Simulation summary

Calculations on CH2CHCH2 on Si-precovered (7.8 nm⁻²), Si-terminated NiSi2(111) (slab area 1.15 × 10⁻¹⁴ cm² per cell) with rev-vdW-DF2 (remark: the surface itself rearranges) yield a nearest surface Si distance from adsorbate C of 1.92 angstrom, a longest C–H bond in the adsorbed species of 1.11 angstrom and a largest C-C bond length inside the adsorbate of 1.54 angstrom.
Calculations on a Ga atom (bonded to 4 O; 3.08 Å from the defect) at interstitial H (charge +1; as a hydroxyl; nearest metals Ga at 2.4 Å, Zn at 2.5 Å, Ga at 2.8 Å, Zn at 2.9 Å and Ga at 3.1 Å) in amorphous multicomponent oxide with In, Ga and Zn cations in a mole ratio of 3:2:1 with r2SCAN (remark: such values missed their lab check; a learned potential made the glass) yield a gallium-71 quadrupolar coupling C_Q of -18.1 MHz and an asymmetry ηQ of the quadrupole coupling tensor of 0.82.
Calculations on Ag_Al in B3 AlP with DD-RSH-CAM yield a dNN(Ag–P) at q = -2 of 2.44 angstrom and an off-center displacement of Ag (charge state -2) of 0.06 angstrom.
With r2SCAN+rVV10, we obtain for antipolar o-ZrO2 (Pbca) with 12.5% Sc cation substitution compensated by 3.12% vacancies on the O sublattice (in-plane lattice fixed to the polar phase's (111) plane at -2% biaxial strain, most stable orientation of this phase, one Zr28Sc4O62 special quasirandom structure) a cell volume per cation of 32.90 Å³ and a (σxx + σyy)/2 with z along the plane normal, tensile positive of -7.3 GPa.
With LC-ωPBE-D3(BJ)/SMD//B3LYP-D4 with no outer waters, we obtain for the aqueous equilibrium [SiO(OH)3]⁻ + C9H7NO ⇌ [Si(C9H6NO)(OH)4]⁻ (ligand, in any protonation state: 8-hydroxyquinolinate) (remark: not checked against measurements, and ωB97M-V/SMD's mean absolute error on binding constants is 9.3 log units) a decadic logarithm of Keq at 25 °C of -4.4.
Calculations on an N atom (in C6H19N3OTa; bonded to 2 C and Ta; one of 2 alike) of the adsorbed product of the step O-Ta(NMe2)4* + H2O → O-Ta(NMe2)3(OH)* + HNMe2 (earlier: Ta(NMe2)5 binds at O-H and loses NMe2 as HNMe2) on amorphous InGaZnO4 surface with OH at an areal density of 6.9 nm⁻² (surface coverage 0.86 nm⁻²) with HSE06 ΔSCF on r2SCAN+rVV10 geometries (remark: its lab check passed, but had no case like this; one small patch, and a learned potential made the glass; the surface is metastable, as it has a lower form; the product may have lower forms) yield a N 1s BE (vs. E_vac of the adsorbate-free surface, one-point calibration to experiment) of 402.77 eV.
With ωB97M-V//ωB97X-D3(BJ), we obtain for the gas-phase silylation HfI4 + Si2Cl6 → Hf(SiCl3)I3 + SiCl3I an Eckart-barrier tunneling enhancement factor at the highest saddle point at 100 °C of 1, an Eckart-barrier tunneling enhancement factor at the highest saddle point at 200 °C of 1, an Eckart-barrier tunneling enhancement factor at the highest saddle point at 300 °C of 1 and an Eckart-barrier tunneling enhancement factor at the highest saddle point at 400 °C of 1.
With G0W0@ωB97X-D3(BJ)//ωB97X-D3(BJ), we obtain for gaseous SiH(NMe2) (name: (dimethylamido)hydridosilicon) a binding energy of occupied level 1 counted down from the HOMO, degenerate levels counted once of 8.6 eV, a binding energy of occupied level 2 counted down from the HOMO, degenerate levels counted once of 9.7 eV, a binding energy of occupied level 3 counted down from the HOMO, degenerate levels counted once of 12.3 eV, a binding energy of occupied level 4 counted down from the HOMO, degenerate levels counted once of 13.5 eV, a binding energy of occupied level 5 counted down from the HOMO, degenerate levels counted once of 14.3 eV and a binding energy of occupied level 6 counted down from the HOMO, degenerate levels counted once of 14.6 eV.
Calculations on reacted MeCHO (turned into C2H5O2 (with OH from the slab, on Ti)) on TiO2(001) (anatase, hydroxylated, terminal OH at 4.7 nm⁻²) (surface coverage 0.78 nm⁻²) with r2SCAN on r2SCAN+rVV10 geometries (remark: the real surface's full reconstruction is left out; other products may be lower) yield a ΔE_vac relative to the adsorbate-free surface of -0.12 eV.
With RPBE//r2SCAN+rVV10, we obtain for the reaction SiH2(g) + Cl* → SiH2Cl* (insertion in a surface bond) at a surface Sn atom next to Ge on chlorine-terminated Ge(001)-2×1 surface (slab model with a 2.56 nm² lateral cell) (remark: not checked against measurements; a lower path may exist) a surface reaction barrier from the adsorbed reactant, E_act of 0.34 eV and an energy barrier of the reverse step of 1.92 eV.
With HSE06 ΔSCF on r2SCAN+rVV10 geometries, we obtain for a surface O atom (bonded to H and Si, and to Si of the adsorbate; 3.3 Å below the adsorbate-free surface's top heavy atom) beside intact adsorbed SiH2 on low-cristobalite SiO2 (101) facet carrying trimethylsilyloxy groups at 2.4/nm² and OH at 2.4/nm² (surface coverage 0.61 nm⁻²) (remark: its lab check passed, but had no case like this; one of several forms of this termination; at best metastable, as a reacted form is lower) an O 1s BE (vs. E_vac of the adsorbate-free surface, one-point calibration to experiment) of 539.17 eV and an O 1s core-level shift with respect to the substrate line of 1.94 eV.
Calculations on an O atom (bonded to 2 In and 1 Ga; 3.16 Å from the defect) at an O vacancy (charge +2; the missing O was bonded to 1 In, 1 Ga and 1 Zn; nearest metals Ga at 1.9 Å, Zn at 2.0 Å, In at 2.6 Å, Ga at 3.3 Å and Ga at 3.3 Å) in amorphous multicomponent oxide with In, Ga and Zn cations in a mole ratio of 2:1:2 with HSE06 on r2SCAN geometries (remark: such values missed their lab check; a learned potential made the glass; includes a lasting rearrangement of the glass) yield a C_Q(¹⁷O) of 5.36 MHz.
With HSE06, we obtain for interstitial H near the interface of amorphous Y2O3 on amorphous SiO2 (3.9 Å into the amorphous SiO2 from interface 1, bonded to 1 O at charge +1, bonded to 1 Si at charge -1) (remark: one site in one model; a metastable level; its depth differs with its charge; this method missed its lab check) a 0/-1 CTL referenced to the VBM of amorphous Y2O3 of 2.25 eV, a (0/-1) charge transition level below the CBM of amorphous Y2O3 of 2.91 eV, a 0/-1 CTL referenced to the VBM of amorphous SiO2 of 3.67 eV and a (0/-1) charge transition level below the CBM of amorphous SiO2 of 3.80 eV.
With r2SCAN, we obtain for an In atom (with a share of the trapped electrons; neighbours O at 2.09, 2.19 and 2.26 Å; nearest metal Ga at 2.71 Å; 2.02 Å from the defect) at an O vacancy holding one H (charge -1; as H on metal; the missing O was bonded to 4 In; nearest metals In at 2.0 Å, In at 2.5 Å, In at 2.5 Å, Ga at 2.7 Å and In at 3.2 Å) in amorphous multicomponent oxide with In, Ga and Zn cations in a mole ratio of 10:1:1 (remark: a learned potential made the glass; it may ionize in a larger cell; metals trap two of the electrons, and in HSE06 such forms are almost never as stable as charge +1; includes a lasting rearrangement of the glass) a sphere-projected s population difference for the same atom (defective minus defect-free) of 0.18.
Calculations on the band of the N-C stretch of CH3 bonded to N (mixed with the C-C stretch of CH3 bonded to C; the lower in wavenumber of 2 such; 3 modes per cell) at the reacting site after the step Ge-H* + Hf(NEtMe)4 → Ge-Hf(NEtMe)3* + HNEtMe on dimerized Ge(100) slab (2×1 reconstruction, one terminal H per dimer atom) (computational cell 1.3 nm² in area) with PBEsol (remark: not checked against measurements; the product may have lower forms) yield a surface-normal component of the infrared intensity per cell of 14 km/mol.
Calculations on an O atom (neighbours Ga at 1.82 Å (which has 4 O), Ga at 1.89 Å (4 O), Ga at 1.93 Å (4 O)) in a-Ga2O3 (defect-free, melt-quenched sample 5, broadened by 1 eV, energy scale aligned to the experimental peak of ZnO) with r2SCAN with a full core hole (remark: such values missed their lab check; a learned potential made the glass) yield a X-ray absorption onset E_onset at the O K edge (0.25 Mb criterion) of 533.12 eV, an E_centroid (O K-edge XAS, 528–548 eV) of 538.86 eV, an oxygen K-edge absorption peak energy (1st of 2 peaks) of 534.5 eV and a position of the 2nd of 2 oxygen K-edge absorption peaks of 538.1 eV.
Calculations on the MoSi2(110) surface step SiI4(a) → SiI3(a) + I(a) (tetragonal phase, Mo/Si-terminated) with rev-vdW-DF2 (remark: the barrier may be too low, as DFT didn't follow the whole path) yield a length of the breaking I-Si bond in the transition state of 3.81 angstrom, a rigid-slab imaginary frequency at the first-order saddle point, given as a positive number of 31 1/cm, a q_ads(TS), net Bader charge of -0.69 e and a ΔZPE‡ (forward) of 0.00 eV.
With r2SCAN+rVV10//rev-vdW-DF2, we obtain for atomic H adsorbed on Al/Rh-terminated RhAl(110) precovered with 5.9 Al(CH3) per nm² (1.01 nm² cell) (remark: the same calculation in rev-vdW-DF2 missed its lab check on clean surfaces) an E_f [reference species: H2(g)] of -0.10 eV and an E_ads − E_ads(clean surface), positive if weaker of 0.50 eV.
Calculations on the (Ca_Y–Ge_Y) defect complex in cubic Y2O3 (charge +1, spin 1/2, on the Y site with 6 O at a mean 2.28 Å and the Y site with 6 O at a mean 2.28 Å, about C1 symmetry, nucleus: Y with 6 O at 2.20 to 2.46 Å, 2.23 Å from the atom with the most spin) with HSE06 yield an integrated spin magnetization in the atom's Voronoi volume of -0.013 electrons, a s-projected spin magnetization within the atom's PAW sphere of -0.002 electrons, a site-projected net spin of p character (PAW sphere) of -0.007 electrons and an integrated d spin density inside the atomic PAW sphere of -0.015 electrons.
Calculations on Al on Si's site next to interstitial O in diamond cubic Si (space group Fd-3m) (net spin 1 μB at charge 0 and 0 μB at charge -1) with r2SCAN (remark: one charge is never the lowest (negative U); such values missed their lab check) yield a lattice relaxation energy in charge state -1, starting from the relaxed structure of charge state 0 of 0.10 eV.
With HSE06, we obtain for Ge on Zr's site next to Y on Zr's site in monoclinic ZrO2 (space group P21/c) (charge 0, spin 1/2, about C1 symmetry, nucleus: Zr with 7 O at 2.02 to 2.36 Å, 2.12 Å from the atom with the most spin) (remark: a lower, rearranged state exists; the isotropic part lacks core polarization) a ⁹¹Zr anisotropic hyperfine coupling constant b (A∥ = a + 2b) of -0.90 MHz.
Calculations on the reaction ScCp3(g) + 9/2 SiH2I2(g) → ScSi(s) + 7/2 SiI2(g) + 15/2 C2H2(g) + 9/2 H2(g) + 2 I(g) with CCSD(T) with measured sublimation enthalpies and rev-vdW-DF2's formation energy of the solid yield an enthalpy of reaction at 298 K of 23.87 eV.
Calculations on bond scission in SiH3CH3* to give CH3* and SiH3* on Si-terminated NbSi2(10-12) with a pre-existing I adlayer of 5.2 atoms per nm² (slab area 1.53 × 10⁻¹⁴ cm² per cell) with rev-vdW-DF2 (remark: this method missed its lab check on clean surfaces' barriers; the surface itself rearranges; an adsorbed state may be short-lived; the layer rearranges into a higher form than its reference, and a lower one may exist; a lower path, on which other bonds change too, may exist) yield an intrinsic activation energy of the surface step, from the adsorbed reactant of 1.86 eV.
Calculations on an O vacancy with added N (charge -1; 5.3 Å into the amorphous Al2O3 from the interface; nearest its centre are N at 0.0 Å, Al at 1.8 Å and Al at 1.8 Å) in a stack of bilayer of a-Al2O3 on top of a-InGaZn4O7 with PBEsol on HSE06 geometries (remark: atoms' shifts narrowly missed their lab check; one small model of the interface) yield a defect-induced initial-state ΔEB(O 1s) for one atom at a distance of 2.8 Å from the defect center of -0.36 eV, a defect-induced initial-state ΔEB(O 1s) for one atom at a distance of 2.9 Å from the defect center of -0.44 eV, a defect-induced initial-state ΔEB(Al 2p) for one atom at a distance of 3.0 Å from the defect center of -0.31 eV, an initial-state O 1s binding-energy shift caused by the defect, mean over 2 atoms 3.0 Å from the defect's centre, the 3rd highest in value of 3 sorts there of -0.48 eV, a defect-induced initial-state O 1s binding-energy shift for one atom 3.0 Å from the defect center (2nd highest value among 3 site types at that distance) of -0.33 eV and a defect-induced initial-state O 1s binding-energy shift for one atom 3.0 Å from the defect center (highest value among 3 site types at that distance) of -0.19 eV.
Calculations on thermal atomic layer deposition of NiSi on NiSi(010) (Ni/Si-terminated, axes b < a < c), first dose Ni(CO)4, second dose SiH3Cl (doses: 10 Pa for 2 s then 100 Pa for 10 s, with 5 s purges) with a mean-field microkinetic model on r2SCAN+rVV10//rev-vdW-DF2 (worse than guessing on published processes) (remark: this model missed its lab check; growth from the precursor alone may be false; the model has no sink for the precursor's carbon, so any that stays limits growth; saturation is unsure, as dense layers rebuild the surface; self-limited growth, off the film's composition, with solid SiO2 favoured; the amount may depend on the film's assumed reach) yield a net number of Ni atoms deposited per unit area per cycle at 100 °C of 25 atoms/nm² and a net number of Si atoms deposited per unit area per cycle at 100 °C of 15 atoms/nm².
Calculations on the band of the symmetric N-H stretch of hydrogen-bonded NH2 bonded to Si (one mode per cell) at the reacting site after the step N-H* + Si(nPr)(OMe)3 → N-Si(nPr)(OMe)2* + MeOH on β-Si3N4(0001) surface terminated with 6.0 NH2 and 6.0 NH per nm² (computational cell 1.5 nm² in area) with r2SCAN+rVV10 (remark: such values missed their lab check in r2SCAN+rVV10; the product may have lower forms) yield a vibrational frequency in the harmonic approximation of 3469 1/cm and a harmonic wavenumber ν̃ of the deuterated analogue (D instead of H) of 2508 1/cm.
Calculations on an N vacancy with added 2 F near the interface of Si3N4 on the polar faces of Al0.25Ga0.75N (1.2 Å into the amorphous Si3N4 from interface 1, the metal face, (0001), of Al0.25Ga0.75N against Si3N4) with HSE06 (remark: one site in one model; not checked against measurements) yield a total detachment energy of 2 F to free atoms at unchanged charge state +1 of 9.95 eV, an energy gained on binding 2 isolated fluorine atoms, Fermi level at the VBM of Al0.25Ga0.75N of 7.88 eV, a binding energy of 2 F atoms with respect to free atoms, positive for bound, Fermi level at the middle of the Al0.25Ga0.75N band gap of 9.95 eV and a binding energy relative to 2 free F atoms (positive if bound), Fermi level at the CBM of Al0.25Ga0.75N of 8.59 eV.
Calculations on a layer of atomic O on the Rh(100) surface (5.2 O atoms/nm²) with rev-vdW-DF2 (remark: this method missed its lab check on pure metals) yield a mean adsorption energy per O atom, O taken from gaseous H2O minus H2, negative if exothermic of 0.33 eV.
Calculations on Mo(C6H6)2* → Mo(cyclo[CCHCHCHCHCH])(C6H6)* + H* on Mo(321) with 1.2 C6H6 per nm² adsorbed beforehand (slab area 1.67 × 10⁻¹⁴ cm² per cell) with harmonic transition-state theory on RPBE//rev-vdW-DF2 (remark: an adsorbate's ring lies on the surface, and has nearly left its metal; DFT didn't follow the whole path; may be too fast, as any rise to the separated fragments isn't counted) yield a log10 of the forward rate coefficient in s⁻¹ at 200 °C of 7.0, a log10 of the forward rate coefficient in s⁻¹ at 300 °C of 8.0 and a log10 of the forward rate coefficient in s⁻¹ at 400 °C of 8.7.
Calculations on the (Lu_Hf–Nb_Hf) defect complex in monoclinic HfO2 (charge -1, spin 1/2, about C1 symmetry, nucleus: O with 1 Nb at 2.02 Å and 2 Hf at 2.07 to 2.12 Å, 2.02 Å from the atom with the most spin) with HSE06 yield a ¹⁷O HFC principal value Aii (lowest in magnitude) of -3.75 MHz, a ¹⁷O HFC principal value Aii (second largest in magnitude) of 6.23 MHz, a ¹⁷O A-tensor eigenvalue of largest magnitude of 8.60 MHz and a core-polarization contribution to the ¹⁷O isotropic hyperfine coupling constant of 0.89 MHz.
With r2SCAN with HSE06 band edges, we obtain for Al_Mg in ordered Mg0.125Zn0.875Se (space group No. 216) (chemically ordered alloy, growth conditions giving the lowest formation energy, Δμ(Al) = -0.07 eV, Δμ(Mg) = -1.24 eV with respect to elemental Al and Mg) (remark: not checked against measurements) a defect formation energy of the +1 charge state for EF at the valence band edge of -1.83 eV and an E_form (EF at midgap) of -0.58 eV.
Calculations on CH2CHCHCH(ads) on Ir(100) with RPBE//rev-vdW-DF2 (remark: the same calculation in rev-vdW-DF2 missed its lab check) yield a reaction energy of formation from gaseous CH4 and gaseous H2 of 3.67 eV.